Simulation summary

Task: estimate the r²SCAN+rVV10 result for La/V co-substituted Pca2₁ HfO2 (La on 9.38% of cation sites, V on 9.38% of cation sites) (fully relaxed, single Hf26La3V3O64 SQS) (remark: the polar phase is strongly distorted).
Answer: mean Bader charge of La 2.15 e, mean Bader charge of Hf 2.73 e, mean Bader charge of V 2.34 e and mean Bader charge of O -1.32 e